According to HSE06 hybrid DFT, TaCo3 (space group Pmmn) has a net moment of 1.01 μB per atom.
According to GGA-PBEsol, Fe2CoNi (space group P4/mmm) (in the Fe2NiPt lattice) has a net moment of 1.89 μB per atom.
At the r2SCAN meta-GGA level, Mn4GaC2As (space group P-6m2) (under an applied pressure of 3 GPa) shows a net moment of 1.13 μB per atom.
At the TPSS level, BiVCl6 (space group R-3) (+2% strain applied along the [0001] axis) shows a net moment of 0.25 μB per atom.
According to MS1, Y2MnNi4As3 (space group P-4m2) (in the Y2MnNi4P3 lattice) has a net moment of 0.36 μB per atom.
At the DFT-LDA level, CrCo3Sb4 (space group P-3m1) (FM configuration) shows a net moment of 0.38 μB per atom.
At the HSE06 hybrid DFT level, WCo8 (space group I4/mmm) shows a net moment of 1.67 μB per atom.
Experimentally, FeNi2Ga (orthorhombic martensite) at ambient pressure has a saturation moment per atom of 0.792 μB (5 K). According to HSEsol, FeNi2Ga (space group P4/mmm) (under an applied pressure of 5 GPa) has a net moment of 0.99 μB per atom.
According to r2SCAN meta-GGA, TlMnBr3 (space group Pm-3m) has a net moment of 0.00 μB per atom.
At the DFT-LDA level, MnZn3Te2Se2 (space group Cmm2) (remark: not the ground state) shows a net moment of 0.62 μB per atom.
According to r2SCAN meta-GGA, Mn5Ga (space group Cmmm) (+1% (001) biaxial strain) (remark: doubtful) has a net moment of 0.40 μB per atom.
At the WC level, GdSH (space group P4/nmm) (under an applied pressure of 2 GPa) shows a net moment of 2.33 μB per atom.
At the HSE06 hybrid DFT level, Er2CF2 (space group P-3m1) shows a net moment of 1.20 μB per atom.
At the PBEsol+SOC level, MnAl (space group Pm-3m) (+1.5% strain applied along the [111] axis) shows a net moment of 0.93 μB per atom.
At the r²SCAN+rVV10 level, FeGa2S4 (space group P-3m1) (ferromagnetically ordered) shows a net moment of 0.57 μB per atom.
According to r²SCAN+rVV10, Mn3Sn (space group Pm-3n) (remark: not the ground state) has a net moment of 2.82 μB per atom.